DFT results

Calculations on Mg4Nb6O19 (I23, cubic) with r2SCAN+rVV10 yield a ΔE_f of -2.83 eV/atom. With r²SCAN, we obtain for Zr2I3Br (Pmn2_1, orthorhombic) a ΔE_f of -1.15 eV/atom. Calculations on Ca3PtSb2 (Pnma, orthorhombic) with r2SCAN+rVV10 yield a ΔE_f of -1.15 eV/atom. With GGA-PBEsol, we obtain for Ti5VC5 (C2/m) a ΔE_f of -0.81 eV/atom. Calculations on Rb2Sn3O7 (P-1, triclinic) with r²SCAN yield a ΔE_f of -1.83 eV/atom. With r2SCAN+rVV10, we obtain for Al5As3Se3 (Pmm2, orthorhombic) a ΔE_f of -0.78 eV/atom. Calculations on Hf3NbMn8 (P3m1) with r²SCAN yield a ΔE_f of -0.16 eV/atom. Calculations on Na2SiO3 (Cmc2_1, orthorhombic) with r²SCAN yield a ΔE_f of -2.56 eV/atom. As measured, Na2SiO3 (Cmc21) has a formation enthalpy of -1554.9 kJ/mol (298 K).